Calculated properties

formula  symmetry  case  functional  remark  result
Sb2Se3  No. 165  -  r²SCAN+D4  -  net magnetic moment 0.00 μB/atom
Ag8InAl6MoF32 (22-1) surface  No. 2  -  r2SCAN meta-GGA  -  surface energy 0.53 J/m2
Cs3Li2AlAs2Te  No. 67  -  r²SCAN+rVV10  -  formation energy -0.94 eV/atom
Be6SiCl4F12  I-43m  (100) surface  r2SCAN meta-GGA  -  surface energy 0.54 J/m2
Y2Zr2O7 (211) surface  No. 227  -  band alignment in G0W0 (on r²SCAN's bands)  a learned potential puts a cut that couldn't be used 0.28 J/m² lower  ionisation energy by G0W0 at the most stable face 6.33 eV; electron affinity by G0W0 1.41 eV
K2CaHgF6  No. 146  -  r2SCAN meta-GGA  -  electron self-trapping energy 1.35 eV; depth of the self-trapped electron's level 3.35 eV; self-trapping energy of an electron on a metal or metalloid 1.35 eV
In3O4  No. 227  -  GGA-PBEsol  -  net magnetic moment 0.00 μB/atom
YAl3Te6 (10-10) surface  No. 163  -  r²SCAN+rVV10  may be polar  surface energy 0.37 J/m2